formula & space group & theory & result \\
\hline
SrZnSi & Pnma & MACE-MPA-0 (machine-learned potential) & isotropic shear modulus μ (Hill approximation) 28.06 GPa; polycrystalline Young's modulus (Hill) 70.96 GPa; Poisson's ratio from the Hill-averaged bulk and shear moduli 0.265; isotropic aggregate V$_{P}$ 4.426 km s⁻¹; transverse elastic wave velocity in the polycrystal 2.504 km s⁻¹; elastic-constant Debye temperature T$_{D}$ 294.1 K \\
Sb6TeO12 & R-3 & SevenNet-l3i5 (machine-learned potential) & isotropic shear modulus μ (Hill approximation) 7.58 GPa; polycrystalline Young's modulus (Hill) 19.38 GPa; elastic stiffness c11 15.23 GPa; elastic stiffness c12 7.53 GPa; elastic stiffness c13 9.92 GPa; elastic stiffness c33 74.59 GPa \\
CuSn$_{2}$Te$_{3}$ & Immm & PET-OMat-S (machine-learned potential) & isotropic shear modulus μ (Hill approximation) 16.53 GPa; polycrystalline Young's modulus (Hill) 44.57 GPa; Poisson's ratio from the Hill-averaged bulk and shear moduli 0.348; isotropic aggregate V$_{P}$ 3.241 km s⁻¹; transverse elastic wave velocity in the polycrystal 1.566 km s⁻¹; elastic-constant Debye temperature T$_{D}$ 172.4 K \\
NbPt & Pmma & PET-OMAD-S (machine-learned potential) & isotropic shear modulus μ (Hill approximation) 99.72 GPa; polycrystalline Young's modulus (Hill) 260.7 GPa; Poisson's ratio from the Hill-averaged bulk and shear moduli 0.307; isotropic aggregate V$_{P}$ 4.883 km s⁻¹; transverse elastic wave velocity in the polycrystal 2.576 km s⁻¹; elastic-constant Debye temperature T$_{D}$ 340.9 K \\